DFT results

[HSE06 on r2SCAN+rVV10 geometries] rock salt AlN with Sc on 4.17% of the cation sites, stress-free, one quasi-random Al46Sc2N48 cell (remark: the same calculation in r2SCAN+rVV10 missed its lab check): energy difference from the wurtzite phase, E − E_wurtzite = 269.3 meV per formula unit
[ωB97X-D3(BJ)] gas-phase reaction WCl5 + SiH(NH2)3 → WHCl4 + SiCl(NH2)3, second reactant: a molecular model of a hydride on nitride; surface modeled: silicon nitride: W–Cl bond distance (reacting bond, first reactant) = 2.30 Å, BO_Mayer(W–Cl) of the reacting bond in reactant 1 = 1.10, Hirshfeld charge of W in the first reactant = 0.51 e, bond distance d(Si–H) (reactant 2, reacting bond) = 1.49 Å, MBO of the reacting Si–H bond in reactant 2 = 0.95, Hirshfeld charge on Si in the second reactant = 0.42 e